We ran WC on Cs2CoCl6 [Fm-3m] and found that its calculated VBM–CBM gap is 0.00 eV.
When ordered Ba0.5Sr0.5C2 [P-1] is calculated with HSE06, the calculated VBM–CBM gap is 3.48 eV.
We ran HSE06 on GaAl5N6 [P3m1] and found that its calculated VBM–CBM gap is 4.10 eV.
We ran HSE06 on InGa3P3Sb [P3m1] (+0.8% biaxial strain in the (11-20) plane) and found that its calculated VBM–CBM gap is 0.31 eV.
We ran HSE06 on TiNbWN3 [P-6] and found that its calculated VBM–CBM gap is 0.00 eV.
We ran HISS on CoNiCuAl2 [P3m1] (+3% shear strain between [0001] and [1-100]) and found that its calculated VBM–CBM gap is 0.00 eV.
When CaIrCuSi2 [I-4m2] is calculated with SOGGA11, the calculated VBM–CBM gap is 0.00 eV.
When LiCd2GaSe4 [I-4] is calculated with r2SCAN+rVV10, the calculated VBM–CBM gap is 1.72 eV.
When ordered Mg0.8Zn0.2Se [I4/m] is calculated with PBEsol, the calculated VBM–CBM gap is 0.99 eV.
When Ba4SbI5 [C2/m] is calculated with PBEsol0+SOC, the calculated VBM–CBM gap is 2.48 eV.
We ran DD-PBE0 on half-Heusler HfRhAs [F-43m] and found that its calculated VBM–CBM gap is 0.72 eV.
We ran MGGAC on KBi2NbO6 [C2/m] and found that its calculated VBM–CBM gap is 3.35 eV.
When ZnPb2I6 [C2/m] is calculated with r2SCAN+rVV10, the calculated VBM–CBM gap is 2.11 eV.
When zirconium dialuminide [P6/mmm] (-4.5% uniaxial strain along [1-100], other dimensions held) is calculated with HSE06, the calculated VBM–CBM gap is 0.00 eV. Experimentally, unstrained ZrAl2 (P63/mmc) has a band gap of 0 eV (a metal, no gap).
When 2H-molybdenum ditelluride (+0.5% uniaxial strain along [11-20]) is calculated with M08-HX, the calculated VBM–CBM gap is 2.97 eV. In the lab, unstrained MoTe2 (2H, P63/mmc) shows a band gap of 1.0 eV.
When La4Te3SeS3 [C2] (on the lattice of Y4Te3SeS3) is calculated with DD-r2SCANH, the calculated VBM–CBM gap is 2.29 eV.
When SrPtGe3 [I4mm] (at 5 GPa) is calculated with HSE06, the calculated VBM–CBM gap is 0.00 eV. In the lab, SrPtGe3 (BaNiSn3 type, I4mm) at ambient pressure shows a band gap of 0 eV (a metal, no gap).
We ran HSE06 on Lu2CS [P63/mmc] (on the lattice of Sc2CS) and found that its calculated VBM–CBM gap is 0.00 eV.
When HfNiCuIn [F-43m] is calculated with HSEsol, the calculated VBM–CBM gap is 0.00 eV.
We ran PBEsol on ordered W0.5Mo0.5Si [P-6m2] and found that its calculated VBM–CBM gap is 0.00 eV.
When NbVF6 [I4/mmm] (+4.5% biaxial strain in the (001) plane) is calculated with r2SCAN, the calculated VBM–CBM gap is 0.68 eV.
We ran PBEsol on RuPd5 [P-62m] (-1.5% uniaxial strain along [11-20]) and found that its calculated VBM–CBM gap is 0.00 eV.
We ran HSE12s on Li3ClI2 [Imm2] (+1.5% biaxial strain in the (001) plane) and found that its calculated VBM–CBM gap is 5.25 eV.
When germanium diselenide [R-3m] is calculated with r2SCAN+rVV10 (remark: doubtful: it relaxed to a cell whose proportions differ from the given one's by over 8%), the calculated VBM–CBM gap is 0.00 eV. In experiments on GeSe2 (amorphous), the optical gap is 2.25 eV.